| formula | symmetry | theory | energy of formation [eV/atom] |
|---|---|---|---|
| BaTaRuAs₂ | I-4m2, No. 119 | r²SCAN | -0.8 |
| Ta₃Cr | Immm, No. 71 | r²SCAN | 0.1 |